Simulation summary

Within HSE06 hybrid DFT, a titanium dopant on a zirconium site in monoclinic zirconia (atoms exchanged with reservoirs of the pure elements) (remark: a hybrid suits this metal reservoir poorly; not checked against measurements) is found to have a formation energy with the Fermi level at midgap of 1.76 eV, a defect charge state q (EF at midgap) of 0.00 e, a defect formation energy of the 0 charge state for EF at the valence band edge of 1.76 eV, a defect formation energy of the -1 charge state for EF at the valence band edge of 5.51 eV and a defect formation energy of the -2 charge state for EF at the valence band edge of 10.66 eV.
an isolated I⁰–Lu⁰ atom pair (lowest state identified, atoms colliding head-on, vs. initial relative kinetic energy) was studied in scalar-relativistic LDA (remark: not checked against measurements), where its minimum approach distance at an energy of 1000 eV equals 0.738 Å and its minimum approach distance at an energy of 3000 eV equals 0.545 Å.
the aqueous cleavage of the Si-O bond of Si(OSiH3)2(NH2)-OSiH3 (a cluster model of silicon oxynitride) by OH⁻ (3 further explicit waters, etchant at 1 mol/L, associative path) was studied in PBE0-D3(BJ)/SMD//B3LYP-D4 (remark: this method missed its lab check), where its Gibbs free energy barrier at 25 °C (largest rise from the reactants or any preceding minimum) equals 51.7 kJ/mol and its log10 of the per-bond transition state theory rate in s⁻¹ at 25 °C in 1 M etchant equals 3.7.
the gas-phase ion-pair formation e⁻ + SbH2(NMe2) → SbH(NMe2)⁺ + H⁻ + e⁻ was studied in PBE0-D3(BJ)//ωB97X-D3(BJ) (remark: not checked against measurements), where its thermochemical threshold Eth(0 K) equals 8.74 eV.
Within RPBE on rescaled r2SCAN geometries, a freestanding 2.9 nm (110) film of molybdenum [Im-3m, no. 229] (d = 13 ML, current parallel to [001], T = 300 K) (remark: not checked against measurements) is found to have a G_ball/W of 48.0 G₀/nm, a ballistic conductance per unit cross-sectional area of 1.27 ×10¹⁵ S/m², a conductance per unit cross section relative to bulk in the ballistic limit of 1.02 and a σ/σ_bulk in the constant relaxation time approximation with τ = τ_bulk of 0.914.
Within ωB97X-D3(BJ), gaseous AlCl(NiPr2) (name: chloro(diisopropylamido)aluminium) is found to have a zero point energy (ZPE) of 5.391 eV.
NH3 elimination from gaseous BH(NH3)⁺ yielding BH⁺ was studied in ωB97M-V//ωB97X-D3(BJ) (remark: not checked against measurements), where its dissociation energy D_0 equals 4.17 eV.
Ge_Mo in free-standing monolayer 2H-MoS2 was studied in HSE06 hybrid DFT (remark: such sites, shapes and spins missed their lab check), where its d(Ge–S) to the nearest neighbour at q = +1 equals 2.41 Å, its atomic charge of Ge by Bader partitioning, total charge +1 equals 1.39 e, its d(Ge–S) to the nearest neighbour at q = 0 equals 2.38 Å, its atomic charge of Ge by Bader partitioning, total charge 0 equals 1.39 e, its total magnetic moment (spin only) in charge state -1 equals 1 μ_B and its d(Ge–S) to the nearest neighbour at q = -1 equals 2.36 Å.
Within optB88-vdW//r2SCAN+rVV10, the reaction MoCl5 → MoCl4* + Cl* at a full inhibitor layer of hexafluoroacetylacetone (enol) (bound by Hhfac → C5HO2F6* + ½ H2; 2.0 per nm²), less one molecule per cell, on bare W(110) (1.48 nm² cell) (remark: not checked against measurements; from a constrained structure, not a true saddle) is found to have a transition-state energy relative to the separated reactants of -5.57 eV and a change in transition-state energy due to the inhibitor (inhibited − uninhibited, most favorable site on each) of 0.42 eV.
Within rev-vdW-DF2, the decomposition SiF2* → SiF* + F* over Ni-terminated δ-Ni2Si(100), indexed with b < a < c (remark: this method missed its lab check) is found to have a forward barrier Ea,fwd, referenced to the adsorbed reactant of 0.89 eV and an ETS relative to the gas-phase reactant of -1.35 eV.
Cl substituting for Al at the Σ5 (310)[001] symmetric tilt grain boundary in L12 Al3Sc (1.89 solute atoms per nm²) was studied in PBEsol + Landauer transport (remark: the same calculation in r2SCAN missed its lab check on pure metals' clean boundaries; may not be converged), where its ΔγGB (specific resistance change from the clean GB) equals 0.010 fΩ m², its specific resistance equals 1.77 fΩ m², its mean probability of electron backscattering at the interface equals 50.7 % and its specific Landauer conductance (per unit area) equals 0.2862 ×10¹⁵ S/m².
Within DFT (PBEsol), ScBe5 [P6/mmm, no. 191] (r2SCAN lattice parameters and atomic positions) is found to have an a-axis ρ₀λ figure of merit in the constant-mean-free-path approximation of 11.9 ×10⁻¹⁶ Ω m², a c-axis ρ₀λ figure of merit in the constant-mean-free-path approximation of 11.6 ×10⁻¹⁶ Ω m² and a ρ×λ figure of merit (constant mean free path, from the isotropic average of the conductivity tensor) of 11.8 ×10⁻¹⁶ Ω m².